DFT results

ZnO, N at the O position paired with N at the O position (N_O–N_O), charge -1, spin 1/2, about Cs symmetry, nucleus: Zn with 2 N at 1.95 to 1.96 Å and 2 O at 2.01 Å, 1.95 Å from the atom with the most spin by PBEsol on HSE06 geometries (remark: the isotropic part lacks core polarization) => isotropic ⁶⁷Zn hyperfine coupling a -42.3 MHz, axial ⁶⁷Zn hyperfine coupling b (A∥ = a + 2b) 9.52 MHz